With PBEsol ΔSCF on r2SCAN+rVV10 geometries, we obtain for a surface Co atom (bonded to 9 Co, and to F of the adsorbate; level with the adsorbate-free surface's top heavy atom; one of 6 alike) beside reacted SF4 (split into F2S (on Co) and 2 × F (on Co)) on bare Co(0001) (coverage 1.19 per nm²) (remark: its lab check passed, but had no case like this; other products may be lower; about the mean of a spin-split line) a core-level Co 2p3/2 binding-energy shift (relative to the substrate's own line) of -0.17 eV.